Computed values

Within hybrid DFT (HSE06), the (110) surface of V4W3Mn [P4/mmm] (8.5 Å film) is found to have a work function of 4.86 eV.
Within DFT (r2SCAN), As substituting for Si (next to 3 Co and 6 Zr) in ZrCoSi [P21/m] (1 in 12) is found to have a substitution energy E_sub of -0.46 eV.
A Cl_O center in cubic antiperovskite Ca3GeO (1 in 8) was studied in DFT (r2SCAN) (remark: doubtful: two programs disagree under PBEsol), where its substitution energy E_sub equals 5.04 eV.
hexagonal Au2Bi3 [P63/mmc] was studied in DFT (PBEsol), where its elastic stiffness coefficient c44 equals 8.53 GPa, its isotropic Poisson ratio (VRH) equals 0.452, its longitudinal sound speed in the polycrystalline material equals 2.684 km s⁻¹, its speed of sound (shear waves, polycrystal) equals 0.797 km s⁻¹ and its Θ_D (elastic) equals 90.42 K.
triclinic ZnHg2Se3 [P1] was studied in rev-vdW-DF2, where its crystal density equals 7.910 g/cm3, its avg. NN distance r_NN equals 2.520 angstrom, its lattice parameter a equals 4.242 angstrom, its cell parameter along the b axis equals 7.269 angstrom, its lattice constant c equals 10.32 angstrom and its mean nearest-neighbour (NN) distance of mercury for a coordination number of 2 equals 2.594 angstrom.
Within mBEEF, a Hf_Zr center (next to 6 Au and 4 Pt) in tetragonal Zr2PtAu3 [P4mm] (1 in 8) is found to have a density of states within about 0.4 eV of the Fermi energy of 0.346 states/eV per atom.
Within DFT (r2SCAN), the (100) surface plane of orthorhombic Hg3SSe2 [Cmc21] (19.2 Å film) is found to have a valence band maximum below the vacuum level of 5.56 eV.
orthorhombic Al4Co4Ni4Cu3Ag [Immm] was studied in DFT (PBEsol), where its magnetization M equals 0.20 μ_B/atom.
monoclinic Hf3S4Te2 [C2/m] was studied in r²SCAN+D3(BJ), where its density of states within about 0.2 eV of the Fermi energy equals 0.098 states/eV per atom.
A H_O center (6-fold site) in trigonal Ba3SrTa2O9 [P-3m1] (1 in 27) was studied in DFT (r2SCAN), where its lattice parameter a equals 5.983 angstrom, its lattice constant c equals 7.519 angstrom, its average distance from the dopant site to its 2 nearest neighbors equals 2.192 angstrom and its volumetric strain based on volume per atom equals -0.115 %.
Within WC, the (101) surface plane of tetragonal YCu4Al2 [I4/mmm] (4.0 Å film) is found to have a density of states within about 0.2 eV of the Fermi energy of 0.598 states/eV per atom.
A V_Bi^{0} center (7-fold site) in triclinic MnBi2Te4 [P-1] (28-atom cell) was studied in r²SCAN+rVV10 (remark: not the ground state), where its net magnetic moment of the simulation cell (spin only) equals 17 μB and its maximum atom-resolved spin moment equals 4.476 μB.
tetragonal TiNiSi2 [P4/nmm] was studied in PET-OMat-S (machine-learned potential), where its heat of formation equals -0.60 eV/atom.
Within PBEsol+DMFT, hexagonal KMnCO3F [P-6c2] (remark: not the ground state) is found to have a highest long-lived on-site d-electron moment in the paramagnetic (PM) phase of 4.879 μB and a highest instantaneous on-site magnetic moment of the d electrons of 4.891 μB.
A Zr_Hf center in tetragonal Hf2Si [I4/mcm] (1 in 16) was studied in hybrid DFT (HSE06), where its density of states within about 0.4 eV of the Fermi energy equals 0.304 states/eV per atom.
Within PET-MAD-S 1.6 (machine-learned potential), the (110) surface of Zr2RuZn [P4/mmm] (4.6 Å film) is found to have a surface formation energy of 1.63 J/m^2.